Computed values

Compound  Space group  Case  Method  Remark  K0 [GPa]  lab value
Pt2InZn  Pmmm  -  PET-OMAD-S (machine-learned potential)  -  170  -
LaAgMgAl4  P4/mmm  -  HSE06  -  65  -
Ti5GaAl4  P4/mmm  -  GGA-PBEsol  -  122  -
PdBaAs  P-6m2  in the LiBaAs lattice  GGA-PBEsol  -  54  -
LaAgZn2  F-43m  -  MACE-MPA-0 (machine-learned potential)  -  60  -
CaIr2O6  P-31m  -  MACE-MPA-0 (machine-learned potential)  -  90  -
In3GaN2As2  Amm2  -  HSE06  -  91  -
Cd4HgS5  I-4  -  PET-OMAD-S (machine-learned potential)  -  60  -
PbSi6C7  R3m  -  PET-OMAD-S (machine-learned potential)  -  191  -
hexagonal diamond silicon  P63/mmc  -  PET-OMAD-S (machine-learned potential)  -  85  Si (diamond, Fd-3m): bulk modulus = 98.8 GPa
Cd2Sn2AsBiSb2  C2  -  PET-MAD-S 1.6 (machine-learned potential)  -  42  -
Rb2AcLaSe4  P2/m  -  SevenNet-l3i5 (machine-learned potential)  -  28  -
LiCa2AgI6  R3  -  PET-MAD-S 1.6 (machine-learned potential)  -  22  -
B3GaN4  P3m1  -  SevenNet-0 (machine-learned potential)  -  312  -
HfAuGa  F-43m  -  GGA-PBEsol  -  137  -
Zn3Cd2In2S8  F222  -  PET-OMAD-S (machine-learned potential)  -  51  -
NbW3Ti2C3  P3m1  -  GGA-PBEsol  -  259  -
Al2Ga2AsSb3  Pmm2  -  GGA-PBEsol  -  56  -
SnV2O6  C2/c  -  PET-OMAD-S (machine-learned potential)  -  104  -
Pt2SiGe2  Cm  -  GGA-PBEsol  -  103  -
Mg2AgZn2Hg  C2/m  -  HSEsol  -  77  -
MgCd3S2Se2  Fmm2  -  MACE-MPA-0+D3(BJ) (machine-learned potential)  -  50  -
Na8Se3O  Pm-3m  -  GGA-PBEsol  -  28  -
La6MnZnN2  I4/mmm  -  HSE03  doubtful  46  -
Gd2Ni2GeSi  P-6m2  -  PET-OMat-S (machine-learned potential)  -  88  -
MnFeGa  I4mm  -  PET-OMat-S (machine-learned potential)  -  109  -
Na2InYIBr5  P1  -  PET-MAD-S 1.6 (machine-learned potential)  -  16  -
Mn2CoNi9  P-3m1  -  MACE-MPA-0 (machine-learned potential)  -  198  -
SnPbGe2CSi3  Pm  -  MACE-MPA-0 (machine-learned potential)  doubtful: it relaxed to a cell whose proportions differ from the given one's by over 8%  54  -
TaPtCuZn  F-43m  -  GGA-PBEsol  -  208  -
Zr3Sn2S5Se5  P3m1  -  rVV10  -  36  -
TlCdRhCl6  P312  -  optB88-vdW  -  23  -